When the (001) surface of LaPdSn2 in Cmcm (9.3 Å film) is calculated with HSE06 (remark: doubtful: it includes the strain energy of another functional's geometry), the specific surface energy is 0.85 J/m².

We ran bond-order (force field) on CdZnTe2(010) surface in Pmc21, no. 26 (film 7.7 angstroms in thickness) and found that its specific surface energy is 0.52 J/m².